[B2GP-PLYP-D3(BJ)//ωB97X-D3(BJ)] gaseous InCl2(NC4H8), name: dichloro(pyrrolidino)indium (remark: not checked against measurements; the ion is at best metastable): adiabatic ionization energy = 7.77 eV
[ωB97M-V//ωB97X-D3(BJ)] gaseous MgI2, name: magnesium diiodide (remark: not checked against measurements): adiabatic ionization energy = 9.60 eV, vertical electron affinity = 0.53 eV, adiabatic electron affinity = 1.22 eV, anion vertical detachment energy = 1.90 eV
[ωB97M-V//ωB97X-D3(BJ)] gaseous AlH2(NEtMe), name: (ethylmethylamido)dihydridoaluminium (remark: not checked against measurements): adiabatic ionization energy = 7.98 eV
[ωB97M-V//ωB97X-D3(BJ)] gaseous Ga(CH2Ph)Cl2, name: (benzyl)dichlorogallium (remark: not checked against measurements): adiabatic ionization energy = 8.42 eV, adiabatic electron affinity = 1.40 eV, anion vertical detachment energy = 2.59 eV
[r²SCAN-D4//ωB97X-D3(BJ)] gaseous CoCp(CO)(N2), name: carbonyl(cyclopentadienyl)(dinitrogen)cobalt (remark: not checked against measurements; the double hybrid and the other functionals disagree; a ground state's spin is unsure): adiabatic ionization energy = 7.03 eV, vertical electron affinity = 0.33 eV
[r²SCAN-D4//ωB97X-D3(BJ)] gaseous AsEt, name: ethylarsenic: adiabatic ionization energy = 8.53 eV
[CCSD(T)//ωB97X-D3(BJ)] gaseous SiFBrI, name: bromofluoroiodosilyl radical: adiabatic ionization energy = 7.68 eV
[PBE0-D3(BJ)//ωB97X-D3(BJ)] gaseous InCl2(OtBu), name: (tert-butoxo)dichloroindium (remark: not checked against measurements; the ion is at best metastable): adiabatic ionization energy = 9.01 eV